DFT results

Compound, Theory, Result
pseudomorphic Re on Au(100), r²SCAN+rVV10, biaxial misfit strain (positive if stretched) (against fcc (100) at the same volume per atom) 5.7 %
pseudomorphic Au/W(100), r²SCAN+rVV10, biaxial misfit strain (positive if stretched) (against its own fcc (100)) 9.0 %; biaxial misfit strain (positive if stretched) (against bcc (100) at the same volume per atom) -2.9 %
pseudomorphic Rh/Ir(110), r²SCAN+rVV10, biaxial misfit strain (positive if stretched) (against its own fcc (110)) 1.2 %
pseudomorphic molybdenum on a bare ZrN (100) surface, r²SCAN+rVV10, biaxial misfit strain (positive if stretched) (against its own bcc (100)) 3.0 %
pseudomorphic W/Nb(110), r²SCAN+rVV10, biaxial misfit strain (positive if stretched) (against its own bcc (110)) 4.2 %
pseudomorphic Ti/Au(100), r²SCAN+rVV10, biaxial misfit strain (positive if stretched) (against fcc (100) at the same volume per atom) 0.1 %
pseudomorphic Os on Ta(100), r²SCAN+rVV10, biaxial misfit strain (positive if stretched) (against bcc (100) at the same volume per atom) 8.7 %
Zr grown pseudomorphically on monolayer MoS₂, r²SCAN+rVV10, biaxial misfit strain (positive if stretched) (against its own hcp (0001)) -1.9 %
pseudomorphic Mo/Ir(100), r²SCAN+rVV10, biaxial misfit strain (positive if stretched) (against its own bcc (100)) -13.8 %; biaxial misfit strain (positive if stretched) (against fcc (100) at the same volume per atom) -3.2 %
pseudomorphic Co/Pt(110), r²SCAN+rVV10, biaxial misfit strain (positive if stretched) (against fcc (110) at the same volume per atom) 12.8 %
pseudomorphic Cu/Ag(100), r²SCAN+rVV10, biaxial misfit strain (positive if stretched) (against its own fcc (100)) 14.5 %; biaxial misfit strain (positive if stretched) (against bcc (100) at the same volume per atom) 2.0 %
pseudomorphic Re/Al(111), r²SCAN+rVV10, biaxial misfit strain (positive if stretched) (against its own hcp (0001)) 2.5 %
pseudomorphic Os on Ir(111), r²SCAN+rVV10, biaxial misfit strain (positive if stretched) (against its own hcp (0001)) -0.7 %
coherent epitaxial Rh layer on clean c-TaN(100), r²SCAN+rVV10, biaxial misfit strain (positive if stretched) (against its own fcc (100)) 15.8 %; biaxial misfit strain (positive if stretched) (against bcc (100) at the same volume per atom) 3.2 %
pseudomorphic Zn on Al(111), r²SCAN+rVV10, biaxial misfit strain (positive if stretched) (against its own hcp (0001)) 8.7 %; biaxial misfit strain (positive if stretched) (against fcc (111) at the same volume per atom) 3.7 %
pseudomorphic W on Ta(100), r²SCAN+rVV10, biaxial misfit strain (positive if stretched) (against its own bcc (100)) 4.2 %